First-principles data

Calculations on B5N4P (I-4, No. 82) (+2.4% uniaxial deformation along [001], cell otherwise fixed) with GFN1-xTB (tight binding) yield a calculated Eg (direct) of 6.078 eV.